r2SCAN+rVV10 run on freestanding (01-12)-oriented α-Al2O3 (corundum structure, R-3c) film 8 cation layers thick, indexed with a = 4.8 Å, b = 4.8 Å, c = 13.0 Å, coverage of 3 H2O per 24 Å² on each surface (remark: not checked against measurements; some molecules are loosely bound and turn easily; sensitive to the arrangement of H) finished: absolute difference in E_vac between the top and bottom surfaces = 0.00 eV, IE shift vs. bare film (from bulk E_v, avg. of both faces) = -1.00 eV
PBEsol on r2SCAN+rVV10 geometries run on isolated slab with 6 metal-atom layers built from bulk P42/nmc ZrO2 in the (110) orientation, indexed with a = 3.6 Å, b = 3.6 Å, c = 5.2 Å, coverage of 1 HF per 26 Å² on each surface (remark: not checked against measurements; it may have no barrier to the lower form; sensitive to the arrangement of H; only metastable) finished: absolute difference in E_vac between the top and bottom surfaces = 0.01 eV
LDA on r2SCAN+rVV10 geometries run on a free-standing (001) film of 6 cation layers cut from non-polar orthorhombic (Pbcn) Hf0.5Zr0.5O2, indexed on a 5.0 × 5.7 × 5.2 Å cell, Hf and Zr in alternate planes, with 1 H2O taken up on each face per 28 Å² cell (remark: not checked against measurements; sensitive to the arrangement of H) finished: absolute difference in E_vac between the top and bottom surfaces = 0.00 eV
r2SCAN on r2SCAN+rVV10 geometries run on a free-standing (11-20) film of 10 cation layers cut from wurtzite (P63mc) GaN, with 3 HF taken up on each face per 29 Å² cell (remark: not checked against measurements; some molecules are loosely bound and turn easily; sensitive to the arrangement of H) finished: absolute difference in E_vac between the top and bottom surfaces = 1.27 eV
LDA on r2SCAN+rVV10 geometries run on free-standing (111) slab of monoclinic (P21/c) HfO2 with 5 cation layers, 6 H2O(ads) per side per cell, cell area 49 Å² (remark: not checked against measurements; some molecules are loosely bound and turn easily; sensitive to the arrangement of H) finished: absolute difference in E_vac between the top and bottom surfaces = 0.01 eV
PBEsol on r2SCAN+rVV10 geometries run on 6-cation-layer rutile (P42/mnm) TiO2(101) slab in vacuum, 2×1 slab, coverage of 2 NH3 per 50 Å² on each face (remark: not checked against measurements; sensitive to the arrangement of H) finished: absolute difference in E_vac between the top and bottom surfaces = 0.00 eV
PBEsol on r2SCAN+rVV10 geometries run on free-standing (01-11) film of 6 cation layers cut from hexagonal (P-3m1) La2O3, Miller indices referred to a 3.9 × 3.9 × 6.1 Å cell, 2×1 surface cell, 5 H2O adsorbed per 55 Å² cell on each surface (remark: not checked against measurements; sensitive to the arrangement of H) finished: absolute difference in E_vac between the top and bottom surfaces = 0.00 eV
PBEsol on r2SCAN+rVV10 geometries run on 6-cation-layer rutile (P42/mnm) GeO2(101) slab in vacuum, 2×1 slab, coverage of 1 H2O per 46 Å² on each face (remark: not checked against measurements; sensitive to the arrangement of H) finished: absolute difference in E_vac between the top and bottom surfaces = 0.00 eV